compound & functional & lowest zone-center optical phonon frequency (negative if imaginary) [cm-1] & direction-averaged optical dielectric constant & mean long-wavelength refractive index \\
\hline
orthorhombic perovskite LaYO$_3$ & r2SCAN+D3(BJ)-ATM & 65.94 & 4.252 & 2.062 \\